Calculated properties

Task: estimate the ωB97M-V//ωB97X-D3(BJ) result for the gas-phase dissociative ionization e⁻ + Hf(OiPr)3 → Hf(OiPr)2 + OiPr⁺ (rearranged) + 2 e⁻ (remark: not checked against measurements).
Answer: E_th (thermochemical, 0 K) 10.39 eV

Q: What does PBEsol on r²SCAN geometries give for Rh substituted at the Zr position in non-crystalline Ni50Zr50 (unweighted average over sites) (remark: not checked against measurements; a learned potential made the glass; only 1 site gave a value; sites were chosen for an easy hop of the host's atom)?
A: The impurity–vacancy binding energy with a neighboring V_Zr (positive values mean attraction) is -0.26 eV and the energy barrier for hopping into an adjacent Zr vacancy is 0.74 eV.

Q: What does harmonic transition-state theory on r²SCAN+rVV10//rev-vdW-DF2 give for MoO2(NH)* rearrangement to MoO(OH)N* over Mo/N-terminated β-Mo2N(001) (remark: the same calculation in rev-vdW-DF2 missed its lab check on barriers)?
A: The log10 of the forward rate constant in s⁻¹ at 200 °C is -5.5, the log10 of the forward rate constant in s⁻¹ at 300 °C is -2.3, the log10 of the forward rate constant in s⁻¹ at 400 °C is -0.1 and the log₁₀ of the backward rate constant k_b (s⁻¹) at 300 °C is 0.6.

Task: estimate the transition-state theory on PBEsol with r²SCAN+rVV10's prefactor result for a single Al adatom at a B step (with a triangular microfacet) of Cu(111) (remark: the same calculation in r2SCAN+rVV10 missed its lab check on barriers; the adatom is metastable, as it's lower once it enters or rearranges the surface).
Answer: periphery-diffusion hopping rate per path along the foot of the step at 25 °C 3.2e+07 s⁻¹, periphery-diffusion hopping rate per path along the foot of the step at 100 °C 3.3e+08 s⁻¹, periphery-diffusion hopping rate per path along the foot of the step at 250 °C 4.9e+09 s⁻¹ and periphery-diffusion hopping rate per path along the foot of the step at 400 °C 2.1e+10 s⁻¹

Task: estimate the optB88-vdW//rev-vdW-DF2 result for N(CH3)2 on Rh(111) (remark: the same calculation in rev-vdW-DF2 missed its lab check).
Answer: formation energy relative to CH4(g), NH3(g) and H2(g) 1.10 eV

Q: What does r²SCAN+rVV10//rev-vdW-DF2 give for the reaction Al(N(CH3)2)(Cp)* → Al(N(CH3)2)* + (Cp)* on Al-terminated θ-CuAl2(001) (remark: this method puts whole depositions too far uphill)?
A: The surface reaction energy ΔE, each adsorbate in its own cell is 0.25 eV.

Task: estimate the ωB97M-V without VV10//ωB97X-D3(BJ) result for gaseous Ir(PF3)4 (name: tetrakis(trifluorophosphine)iridium).
Answer: permanent dipole moment 0.02 D

Q: What does scalar-relativistic LDA give for an isolated F⁰–Sc⁰ atom pair (most stable electronic state found within the spin-unrestricted approach) (remark: unlike r2SCAN's)?
A: The N↑ − N↓ at 0.4 Å separation is 0.00 and the N↑ − N↓ at 1 Å separation is 0.00.